Calculated properties

Calculations on PdSi (Pnma) (0.2 at.% excess Pd) with PBEsol + dilute-defect thermodynamics (remark: the same calculation in r2SCAN missed its lab check on diffusion in compounds; a lower path may exist) yield an effective activation energy of Pd vacancy diffusion along the c axis at 300 °C (formation + migration) of 4.14 eV, a Q_eff ∥ c (300 °C, Pd antisite-vacancy pair, formation + migration) of 1.50 eV, a Q_eff ∥ c (300 °C, Si antisite-vacancy pair, formation + migration) of 7.09 eV and an effective activation energy for divacancy-mediated diffusion along the c axis at 300 °C (formation + migration) of 2.62 eV. With r²SCAN + dilute-defect thermodynamics, we obtain for Pd₂Al₃ (P-3m1) (Pd-rich by 0.2 at.%) (remark: this method missed its lab check on diffusion in compounds; a lower path may exist) an effective activation energy of Pd vacancy diffusion along the c axis at 300 °C (formation + migration) of 4.11 eV, a Q_eff ∥ c (300 °C, Al antisite-vacancy pair, formation + migration) of 5.69 eV, a Q_eff ∥ c (300 °C, Pd antisite-vacancy pair, formation + migration) of 3.94 eV, an effective activation energy for divacancy-mediated diffusion along the c axis at 300 °C (formation + migration) of 4.57 eV and a Q_eff (Pd interstitial, ∥ c, 300 °C), formation plus migration of 4.66 eV.